{"formula": "monoclinic HfO2", "sg": "P21/c", "case": "Ba on Hf's site next to W on Hf's site, charge +1, spin 1/2, about C1 symmetry, nucleus: O with 3 Hf at 2.05 to 2.12 Å, 2.65 Å from the atom with the most spin", "xc": "DD-PBE0 on HSE06 geometries", "remark": "a lower, rearranged state exists", "isotropic ¹⁷O HFCC [MHz]": -6.37, "A_dip(¹⁷O) (A∥ = A_iso + 2A_dip) [MHz]": -4.31, "¹⁷O C_Q [MHz]": -0.69, "Voronoi spin population of the atom [electrons]": 0.024}
{"formula": "α-Al2O3", "sg": "R-3c", "case": "N on O's site next to Si on Al's site, charge -1, spin 1/2, about C1 symmetry, nucleus: O with 3 Al at 1.78 to 1.90 Å, 2.36 Å from the atom with the most spin", "xc": "HSE06 hybrid DFT", "remark": "this charge is never the stable one", "isotropic ¹⁷O HFCC [MHz]": -72.5, "A_dip(¹⁷O) (A∥ = A_iso + 2A_dip) [MHz]": -9.56, "¹⁷O C_Q [MHz]": 2.45, "η_Q": 0.58, "Voronoi spin population of the atom [electrons]": 0.071, "s contribution to the site's PAW-sphere spin magnetisation [electrons]": 0.008}
{"formula": "monoclinic zirconium dioxide", "sg": "No. 14", "case": "In substituting for Zr, charge +1, spin 1, about C1 symmetry, nucleus: O with 3 Zr at 2.05 to 2.18 Å, 2.7 Å from the atom with the most spin", "xc": "DD-PBE0 on HSE06 geometries", "remark": "a lower, rearranged state exists", "isotropic ¹⁷O HFCC [MHz]": -5.76, "A_dip(¹⁷O) (A∥ = A_iso + 2A_dip) [MHz]": -6.80, "¹⁷O C_Q [MHz]": -1.61, "Voronoi spin population of the atom [electrons]": 0.080}
{"formula": "hafnon (hafnium orthosilicate)", "case": "La substituting for Hf, charge 0, spin 1/2, about C1 symmetry, nucleus: O with 1 Si at 1.59 Å, 1 Hf at 2.11 Å and 1 La at 2.45 Å, 2.41 Å from the atom with the most spin", "xc": "DD-PBE0 on HSE06 geometries", "remark": "the defect's images may have set the spin's place", "isotropic ¹⁷O HFCC [MHz]": -5.35, "A_dip(¹⁷O) (A∥ = A_iso + 2A_dip) [MHz]": -15.5, "¹⁷O C_Q [MHz]": 3.56, "Voronoi spin population of the atom [electrons]": 0.085}
{"formula": "alpha-quartz silicon dioxide", "case": "complex of B substituting for Si and S substituting for O, charge 0, spin 1/2, about C1 symmetry, nucleus: O with 1 B at 1.37 Å and 1 Si at 1.60 Å, 2.96 Å from the atom with the most spin", "xc": "PBEsol on HSE06 geometries", "isotropic ¹⁷O HFCC [MHz]": -2.93, "A_dip(¹⁷O) (A∥ = A_iso + 2A_dip) [MHz]": -5.29, "¹⁷O C_Q [MHz]": -5.97, "Voronoi spin population of the atom [electrons]": 0.034}
{"formula": "ordered Hf₀.₅Zr₀.₅O₂", "sg": "No. 7", "case": "Au substituting for Hf, polar orthorhombic phase, Hf and Zr in alternate (001) planes, charge 0, spin 1/2, about C1 symmetry, nucleus: O with 1 Au at 2.04 Å, 2 Zr at 2.20 to 2.31 Å and 1 Hf at 2.29 Å, 2.85 Å from the atom with the most spin", "xc": "HSE06 hybrid DFT", "isotropic ¹⁷O HFCC [MHz]": -7.54, "A_dip(¹⁷O) (A∥ = A_iso + 2A_dip) [MHz]": -4.72, "¹⁷O C_Q [MHz]": -7.00, "η_Q": 0.18, "Voronoi spin population of the atom [electrons]": 0.025, "s contribution to the site's PAW-sphere spin magnetisation [electrons]": 0.001}
{"formula": "cubic magnesia (MgO)", "sg": "No. 225", "case": "Os substituting for Mg, charge +1, spin 1/2, about D4h symmetry, nucleus: O with 6 Mg at 2.07 to 2.11 Å, 4.69 Å from the atom with the most spin, mean of 8 alike", "xc": "PBEsol on HSE06 geometries", "isotropic ¹⁷O HFCC [MHz]": -0.69, "A_dip(¹⁷O) (A∥ = A_iso + 2A_dip) [MHz]": -0.35, "¹⁷O C_Q [MHz]": -0.14, "Voronoi spin population of the atom [electrons]": 0.002}
{"formula": "hexagonal lanthana", "case": "complex of Ge substituting for La and an O vacancy, charge 0, spin 1/2, on the O site with 4 La at a mean 2.39 Å, about Cs symmetry, nucleus: O with 5 La at 2.40 to 2.85 Å, 3.19 Å from the atom with the most spin", "xc": "r²SCAN on HSE06 geometries", "remark": "this charge is never the stable one; in a test radical the isotropic part was over 25% off the all-electron value", "isotropic ¹⁷O HFCC [MHz]": -16.1, "A_dip(¹⁷O) (A∥ = A_iso + 2A_dip) [MHz]": -3.63}
{"formula": "ZrSiO4", "sg": "I41/amd", "case": "F on O's site next to N on O's site, charge -1, spin 1/2, about Cs symmetry, nucleus: O with 1 Si at 1.62 Å and 2 Zr at 2.14 to 2.27 Å, 2.27 Å from the atom with the most spin", "xc": "r²SCAN on HSE06 geometries", "remark": "this charge is never the stable one; in a test radical the isotropic part was over 25% off the all-electron value", "isotropic ¹⁷O HFCC [MHz]": 0.83, "A_dip(¹⁷O) (A∥ = A_iso + 2A_dip) [MHz]": -0.39}
{"formula": "rutile TiO2", "sg": "P42/mnm", "case": "Rh on Ti's site, charge +1, spin 1, about Cs symmetry, nucleus: O with 2 Ti at 1.95 to 1.96 Å and 1 Rh at 1.99 Å, 1.99 Å from the atom with the most spin", "xc": "r²SCAN on HSE06 geometries", "remark": "in a test radical the isotropic part was over 25% off the all-electron value", "isotropic ¹⁷O HFCC [MHz]": -2.23, "A_dip(¹⁷O) (A∥ = A_iso + 2A_dip) [MHz]": -3.16}
{"formula": "rutile germania", "case": "Os substituting for Ge, charge +1, spin 3/2, about D2h symmetry, nucleus: O with 2 Ge at 1.89 Å and 1 Os at 1.94 Å, 1.94 Å from the atom with the most spin, mean of 2 alike", "xc": "DD-PBE0 on HSE06 geometries", "remark": "the ground state is unsure", "isotropic ¹⁷O HFCC [MHz]": -0.56, "A_dip(¹⁷O) (A∥ = A_iso + 2A_dip) [MHz]": -3.89, "¹⁷O C_Q [MHz]": 7.17, "Voronoi spin population of the atom [electrons]": 0.102}
{"formula": "monoclinic gallium(III) oxide", "case": "S substituting for O, charge +3, spin 1/2, on the O site with 3 Ga at a mean 1.91 Å, about C1 symmetry, nucleus: O with 1 S at 1.58 Å and 1 Ga at 2.02 Å, 1.58 Å from the atom with the most spin", "xc": "DD-PBE0 on HSE06 geometries", "remark": "this charge is never the stable one", "isotropic ¹⁷O HFCC [MHz]": -19.7, "A_dip(¹⁷O) (A∥ = A_iso + 2A_dip) [MHz]": -31.2, "¹⁷O C_Q [MHz]": -9.31, "Voronoi spin population of the atom [electrons]": 0.171}